Calculated properties

Formula	Symmetry	System	Theory	Remark	Result
ErAuAg	I4mm, tetragonal	-	DFT-PBEsol	-	magnetization M 0.85 μ_B/atom
Fe3GaC2	P63/mmc	-	hybrid DFT (HSE06)	-	density of electronic states g(E) within roughly 0.4 eV on either side of the Fermi level 0.253 states/eV per atom; electron spin polarization in an energy window around EF 25.05 %; highest spin moment of any atom 2.405 μ_B
Zr5NbSi4	P4/m, tetragonal	-	DFT-PBEsol	-	mean atomic volume 17.8 Å^3/atom
NbGeC2	P3m1, trigonal	-	SevenNet-l3i5 (machine-learned potential)	-	enthalpy of formation 0.27 eV atom⁻¹
K3SeF	Pm-3m, cubic	-	SCAN	-	mean atomic volume 26.0 Å^3/atom
SrAuIn	Pnma, orthorhombic	-	hybrid DFT (HSE06)	-	enthalpy of formation -0.67 eV atom⁻¹
K2CaZrSe4	P2/m, monoclinic	-	DFT (r2SCAN)	-	average electron effective mass 0.60 mₑ
RuNi4Al5	P4/mmm	+1.5% uniaxial strain along [001]	DFT (LDA)	-	calculated energy gap 0.00 eV
K2NaLaF6	P4/mcc, tetragonal	-	SCAN	doubtful: it includes the strain energy of another functional's geometry	enthalpy of formation -3.47 eV atom⁻¹
Te2Se	P63mc, hexagonal	-1.5% uniaxial strain along [0001]	HSE06+D3	-	average electron effective mass 0.12 mₑ
K2AlF6	P-3m1, trigonal	at 15 GPa	DFT-PBEsol	-	bulk modulus 108 GPa
Mg3Au2Zn	Cmmm, orthorhombic	-3% uniaxial strain along [010]	DFT (r2SCAN)	-	unit-cell edge length a 4.465 Å; lattice parameter b 13.11 Å; c-axis lattice parameter 3.512 Å; calculated density 8.599 g/cm³; mean distance to the closest neighbouring atom 2.790 Å; distance from gold to the closest atom in its first coordination shell 2.753 Å
Sr2Ca2AsBiO	I4mm, tetragonal	-3% biaxial strain in the (110) plane	GLLB-SC	-	calculated Eg^dir 2.053 eV
Hf2PtNi	P21/m, monoclinic	-	PET-OMat-S (machine-learned potential)	-	min. optical phonon freq. at Γ (imag. as negative) 68.22 1/cm
CoNi5Al	I4mm	-	revTPSS	doubtful: it includes the strain energy of another functional's geometry	enthalpy of formation -0.13 eV atom⁻¹
B2 ReAl	-	-	OFR2	-	mean atomic volume 14.0 Å^3/atom
Ba2CaSe2F2	P-4m2, tetragonal	-	SevenNet-0+D3(BJ) (machine-learned potential)	-	enthalpy of formation -2.81 eV atom⁻¹
Ba2AuP	R3m, rhombohedral	-	DFT-PBEsol	-	Voigt–Reuss–Hill shear modulus 13.75 GPa; VRH-averaged elastic modulus E 35.64 GPa; single-crystal elastic constant C11 46.13 GPa; single-crystal elastic constant C12 22.33 GPa; single-crystal elastic constant C13 19.71 GPa
Ge4Sb2Se7	R-3m	-	hybrid DFT (HSE06)	-	calculated Eg^dir 0.441 eV
Fr2NiH4	I4/mmm	at 4.5 GPa	hybrid DFT (HSE06)	-	mean atomic volume 19.5 Å^3/atom
Sc3PtAu2	P4/mmm	-	MACE-MPA-0 (machine-learned potential)	-	bulk modulus 99 GPa
Hf8Ni4As3P	Cm	+1.5% biaxial strain in the (001) plane, other dimensions held	DFT (r2SCAN)	-	mean distance to the closest neighbouring atom 2.531 Å; distance from nickel to the closest atom in its first coordination shell 2.335 Å; longest Ni bond length in the first coordination shell 3.023 Å
CaAl2P2	P63/mmc, hexagonal	-	MACE-MPA-0 (machine-learned potential)	-	enthalpy of formation -0.74 eV atom⁻¹
CuNb2Sb3	P-4m2, tetragonal	-	SOGGA	-	single-crystal elastic constant C33 257.6 GPa; single-crystal elastic constant C44 91.61 GPa; Hill-averaged Poisson ratio 0.246; polycrystalline longitudinal elastic wave velocity vl 5.359 km/s; speed of sound (shear waves, polycrystal) 3.111 km/s; ΘD (elastic) 384.6 K